Relaxed structures from a DFT study of these cases:
- the reaction Pb(NH3)* + NH3(g) → Pb(NH3)2* at a top Pb atom (originally bonded to 7 F) on β-PbF2(111)
- the reaction Pb(NH3)2* + 2 F* → Pb vacancy + PbF2(NH3)2(g) at a top Pb atom (originally bonded to 7 F) on β-PbF2(111)
- the reaction Pb* + 2 F* → Pb vacancy + PbF2(g) at a top Pb atom (originally bonded to 7 F) on β-PbF2(111)
- the reaction Pb* + 2 F* + 2 NH3(g) → Pb vacancy + PbF2(NH3)2(g) at a top Pb atom (originally bonded to 7 F) on β-PbF2(111)
- the etch reaction PbF2(s) + 2 NH3(g) → PbF2(NH3)2(g) of bulk PbF2 (Fm-3m)
- a top Pb atom (originally bonded to 7 F) carrying 1 NH3 on β-PbF2(111)
- a top Pb atom (originally bonded to 7 F) carrying 2 NH3 on β-PbF2(111)

They can include metastable forms and reference structures, such as a clean host or a free molecule. Learned potentials proposed many of the starting structures, and made any amorphous part.

A slab (54 F, 6 H, 2 N and 27 Pb atoms), relaxed in r2SCAN+rVV10 with the first 18 atoms held:
89
Lattice="12.4969 0 0 6.2484 10.8226 0 0 0 27.5" pbc="T T F"
F 4.166 0.001 6.001
F 8.331 0.001 6
F 12.496 0.004 6
F 2.083 3.609 6.001
F 6.249 3.609 6
F 10.413 3.61 6.001
F 4.167 7.217 6
F 8.331 7.219 6
F 12.497 7.216 6.001
Pb 4.162 2.405 6.655
Pb 8.329 2.406 6.654
Pb 12.493 2.402 6.655
Pb 6.244 6.012 6.654
Pb 10.411 6.012 6.655
Pb 14.575 6.012 6.655
Pb 8.329 9.618 6.656
Pb 12.495 9.621 6.655
Pb 16.66 9.619 6.654
F 2.082 1.206 7.546
F 6.251 1.205 7.546
F 10.416 1.207 7.545
F 8.332 4.812 7.543
F 12.496 4.811 7.545
F 10.413 8.416 7.547
F 4.165 4.82 7.572
F 6.242 8.417 7.566
F 14.586 8.415 7.566
F 4.165 2.373 9.101
F 8.33 2.401 9.1
F 12.498 2.403 9.1
F 6.268 6 9.12
F 10.417 6.013 9.102
F 14.551 6.01 9.114
F 8.358 9.637 9.102
F 12.464 9.64 9.094
F 16.65 9.647 9.112
Pb 2.099 1.193 10.004
Pb 6.235 1.203 9.999
Pb 10.421 1.204 10.005
Pb 8.331 4.812 10.011
Pb 12.496 4.805 10.006
Pb 10.405 8.43 10.002
Pb 14.608 8.4 10.026
Pb 4.166 4.859 10.057
Pb 6.211 8.395 10.056
F 16.647 7.225 10.705
F 8.341 0.016 10.93
F 12.489 0.015 10.927
F 6.257 3.61 10.924
F 14.563 3.605 10.928
F 8.337 7.202 10.919
F 12.48 7.196 10.927
F 10.421 10.819 10.94
F 10.418 3.605 10.952
F 2.157 1.176 12.506
F 6.266 1.162 12.512
F 10.396 1.209 12.503
F 4.172 4.794 12.548
F 8.316 4.818 12.491
F 12.479 4.821 12.502
F 6.295 8.44 12.531
F 10.469 8.441 12.513
F 14.602 8.386 12.533
Pb 8.329 0.084 13.346
Pb 12.414 7.185 13.347
Pb 2.108 3.57 13.362
Pb 6.236 3.642 13.371
Pb 10.431 3.6 13.377
Pb 8.285 7.213 13.383
Pb 6.283 10.796 13.374
Pb 10.426 10.819 13.419
Pb 16.378 7.346 13.829
F 12.495 2.412 14.028
F 4.171 2.395 14.146
F 8.323 2.39 14.058
F 10.416 6.023 14.056
F 8.366 9.635 14.121
F 14.505 5.898 14.192
F 12.546 9.595 14.246
F 16.739 9.744 14.203
F 6.463 5.903 14.303
H 13.948 8.806 15.362
N 14.796 8.316 15.659
H 5.44 5.941 15.845
N 4.535 6.199 16.244
H 14.526 7.528 16.235
H 15.353 8.953 16.216
H 3.985 5.354 16.351
H 4.685 6.588 17.167

A slab (54 F, 6 H, 2 N and 27 Pb atoms), relaxed in r2SCAN+rVV10 with the first 18 atoms held:
89
Lattice="12.4969 0 0 6.2484 10.8226 0 0 0 27.5" pbc="T T F"
F 4.166 0.001 6.001
F 8.331 0.001 6
F 12.496 0.004 6
F 2.083 3.609 6.001
F 6.249 3.609 6
F 10.413 3.61 6.001
F 4.167 7.217 6
F 8.331 7.219 6
F 12.497 7.216 6.001
Pb 4.162 2.405 6.655
Pb 8.329 2.406 6.654
Pb 12.493 2.402 6.655
Pb 6.244 6.012 6.654
Pb 10.411 6.012 6.655
Pb 14.575 6.012 6.655
Pb 8.329 9.618 6.656
Pb 12.495 9.621 6.655
Pb 16.66 9.619 6.654
F 2.082 1.206 7.546
F 6.251 1.205 7.546
F 10.416 1.207 7.544
F 8.332 4.812 7.543
F 12.496 4.811 7.545
F 10.413 8.416 7.547
F 4.165 4.82 7.572
F 6.242 8.417 7.566
F 14.586 8.414 7.565
F 4.165 2.373 9.101
F 8.33 2.401 9.1
F 12.497 2.403 9.1
F 6.268 6 9.12
F 10.417 6.012 9.102
F 14.551 6.01 9.114
F 8.358 9.637 9.102
F 12.465 9.64 9.094
F 16.65 9.647 9.112
Pb 2.099 1.193 10.004
Pb 6.235 1.203 9.999
Pb 10.421 1.204 10.005
Pb 8.331 4.812 10.011
Pb 12.496 4.805 10.005
Pb 10.405 8.43 10.002
Pb 14.608 8.4 10.025
Pb 4.166 4.859 10.057
Pb 6.211 8.395 10.056
F 16.647 7.224 10.705
F 8.34 0.017 10.93
F 12.489 0.015 10.926
F 6.257 3.61 10.923
F 14.563 3.605 10.928
F 8.337 7.202 10.919
F 12.48 7.196 10.927
F 10.421 10.819 10.939
F 10.418 3.606 10.952
F 2.157 1.177 12.505
F 6.266 1.162 12.512
F 10.397 1.209 12.503
F 4.172 4.794 12.548
F 8.316 4.817 12.491
F 12.479 4.823 12.502
F 6.295 8.439 12.53
F 10.469 8.441 12.512
F 14.601 8.388 12.532
Pb 8.328 0.083 13.346
Pb 12.414 7.184 13.346
Pb 2.108 3.57 13.362
Pb 6.236 3.641 13.37
Pb 10.43 3.599 13.377
Pb 8.286 7.213 13.383
Pb 6.283 10.796 13.374
Pb 10.426 10.819 13.419
Pb 16.378 7.346 13.828
F 12.495 2.412 14.028
F 4.171 2.395 14.146
F 8.322 2.391 14.056
F 10.417 6.023 14.058
F 8.367 9.635 14.121
F 14.505 5.898 14.193
F 12.546 9.596 14.246
F 16.739 9.744 14.203
F 6.463 5.902 14.302
H 13.947 8.806 15.361
N 14.794 8.315 15.658
H 5.44 5.943 15.843
N 4.536 6.202 16.241
H 14.522 7.525 16.231
H 15.35 8.95 16.219
H 3.985 5.358 16.349
H 4.685 6.593 17.163

A slab (54 F, 6 H, 2 N and 27 Pb atoms), relaxed in r2SCAN+rVV10 with the first 18 atoms held:
89
Lattice="12.4969 0 0 6.2484 10.8226 0 0 0 27.5" pbc="T T F"
F 4.166 0.001 6.001
F 8.331 0.001 6
F 12.496 0.004 6
F 2.083 3.609 6.001
F 6.249 3.609 6
F 10.413 3.61 6.001
F 4.167 7.217 6
F 8.331 7.219 6
F 12.497 7.216 6.001
Pb 4.162 2.405 6.655
Pb 8.329 2.406 6.654
Pb 12.493 2.402 6.655
Pb 6.244 6.012 6.654
Pb 10.411 6.012 6.655
Pb 14.575 6.012 6.655
Pb 8.329 9.618 6.656
Pb 12.495 9.621 6.655
Pb 16.66 9.619 6.654
F 2.081 1.205 7.549
F 6.249 1.205 7.546
F 10.415 1.206 7.539
F 8.331 4.811 7.54
F 12.497 4.811 7.544
F 10.412 8.417 7.548
F 4.167 4.816 7.563
F 6.242 8.418 7.572
F 14.587 8.417 7.568
F 4.161 2.374 9.102
F 8.33 2.404 9.1
F 12.498 2.407 9.1
F 6.265 6.008 9.118
F 10.418 6.015 9.1
F 14.558 6.012 9.114
F 8.359 9.637 9.103
F 12.463 9.637 9.096
F 16.656 9.64 9.114
Pb 2.101 1.194 10.005
Pb 6.226 1.199 10
Pb 10.415 1.21 10.002
Pb 8.329 4.806 10.008
Pb 12.498 4.805 10.008
Pb 10.41 8.43 10.005
Pb 14.614 8.398 10.033
Pb 4.167 4.851 10.054
Pb 6.209 8.394 10.056
F 16.655 7.222 10.737
F 8.333 0.021 10.915
F 12.49 0.02 10.927
F 6.264 3.605 10.912
F 10.419 3.616 10.936
F 14.562 3.6 10.932
F 8.333 7.207 10.929
F 12.493 7.208 10.934
F 10.411 10.81 10.946
F 2.146 1.117 12.516
F 6.202 1.113 12.507
F 10.397 1.256 12.483
F 4.169 4.738 12.522
F 8.326 4.813 12.488
F 12.493 4.819 12.501
F 10.428 8.423 12.523
F 14.637 8.396 12.544
F 6.244 8.416 12.554
Pb 0.044 0.026 13.348
Pb 8.295 0.077 13.335
Pb 2.122 3.62 13.379
Pb 6.217 3.635 13.38
Pb 10.42 3.593 13.375
Pb 8.321 7.191 13.365
Pb 12.459 7.175 13.357
Pb 10.41 10.809 13.434
Pb 16.526 7.429 13.786
F 12.492 2.405 14.031
F 16.664 9.772 14.027
F 4.16 2.346 14.125
F 8.329 2.402 14.058
F 10.417 6.036 14.061
F 14.514 5.904 14.173
F 8.28 9.59 14.216
F 6.404 5.85 14.251
F 12.59 9.56 14.259
H 14.104 8.702 15.393
H 6.452 8.591 15.642
N 14.947 8.223 15.718
H 6.182 6.992 15.816
N 5.765 7.91 15.955
H 14.653 7.415 16.254
H 15.456 8.856 16.322
H 5.629 8.063 16.947

A slab (54 F, 6 H, 2 N and 27 Pb atoms), relaxed in r2SCAN+rVV10 with the first 18 atoms held:
89
Lattice="12.4969 0 0 6.2484 10.8226 0 0 0 27.5" pbc="T T F"
F 4.166 0.001 6.001
F 8.331 0.001 6
F 12.496 0.004 6
F 2.083 3.609 6.001
F 6.249 3.609 6
F 10.413 3.61 6.001
F 4.167 7.217 6
F 8.331 7.219 6
F 12.497 7.216 6.001
Pb 4.162 2.405 6.655
Pb 8.329 2.406 6.654
Pb 12.493 2.402 6.655
Pb 6.244 6.012 6.654
Pb 10.411 6.012 6.655
Pb 14.575 6.012 6.655
Pb 8.329 9.618 6.656
Pb 12.495 9.621 6.655
Pb 16.66 9.619 6.654
F 2.08 1.207 7.547
F 6.249 1.204 7.545
F 10.411 1.207 7.544
F 8.331 4.81 7.543
F 12.495 4.813 7.542
F 10.413 8.416 7.547
F 4.168 4.82 7.573
F 6.243 8.415 7.565
F 14.587 8.416 7.566
F 4.163 2.373 9.101
F 8.325 2.404 9.1
F 12.493 2.4 9.101
F 6.272 6.01 9.113
F 10.407 6.012 9.102
F 14.559 5.999 9.121
F 8.362 9.64 9.096
F 12.468 9.638 9.101
F 16.672 9.646 9.112
Pb 2.093 1.202 10.001
Pb 6.229 1.191 10.002
Pb 10.404 1.205 10.006
Pb 8.329 4.806 10.004
Pb 12.493 4.812 10.014
Pb 6.215 8.399 10.027
Pb 10.419 8.431 10.002
Pb 4.16 4.859 10.058
Pb 14.614 8.395 10.056
F 4.177 7.225 10.713
F 8.334 0.017 10.929
F 12.486 0.014 10.931
F 6.26 3.604 10.927
F 10.406 3.606 10.948
F 14.569 3.611 10.928
F 8.344 7.198 10.925
F 12.488 7.201 10.918
F 10.402 10.821 10.941
F 2.064 1.167 12.516
F 6.167 1.176 12.507
F 10.431 1.209 12.501
F 8.35 4.818 12.499
F 12.506 4.813 12.492
F 6.218 8.382 12.536
F 10.355 8.448 12.512
F 14.525 8.442 12.531
F 4.159 4.795 12.554
Pb 12.492 0.081 13.349
Pb 8.41 7.187 13.346
Pb 6.221 3.565 13.357
Pb 10.393 3.603 13.379
Pb 14.585 3.641 13.373
Pb 12.538 7.217 13.382
Pb 10.396 10.821 13.422
Pb 14.543 10.797 13.375
Pb 4.443 7.336 13.823
F 8.331 2.41 14.03
F 12.503 2.391 14.062
F 10.406 6.019 14.059
F 12.457 9.638 14.122
F 4.158 2.399 14.154
F 6.327 5.898 14.175
F 8.273 9.588 14.248
F 16.588 9.744 14.191
F 14.359 5.912 14.293
H 6.859 8.788 15.371
N 6.014 8.292 15.665
H 15.397 5.889 15.828
H 4.354 5.212 16.193
N 3.83 6.08 16.207
H 6.288 7.489 16.217
H 5.464 8.916 16.243
H 3.736 6.365 17.175

A molecule (2 F, 6 H, 2 N and 1 Pb atoms), relaxed in r2SCAN+rVV10:
11
pbc="F F F"
Pb 0.298 1.136 -0.42
F -1.468 0.339 0.43
F 1.375 -0.683 -0.302
N -0.724 -0.487 -2.133
H -1.555 -0.689 -1.586
H -0.051 -1.228 -1.961
H -0.96 -0.461 -3.116
N 0.773 0.672 2.066
H 1.153 1.188 2.847
H 1.332 -0.159 1.897
H -0.173 0.372 2.279
